compound	symmetry	theory	plasma frequency [eV]	rms Fermi velocity [×10⁵ m/s]	resistivity times mean free path [×10⁻¹⁶ Ω m²]	lowest plasma frequency [eV]	highest plasma frequency [eV]	resistivity times mean free path along best axis [×10⁻¹⁶ Ω m²]
Ca2Cu2In	C2/c	r2SCAN meta-GGA	3.76	4.48	17.1	3.31	4.42	13.4
Ca8Pd2Bi	C2/m	r2SCAN meta-GGA	2.23	3.27	35.3	2.15	2.33	31.9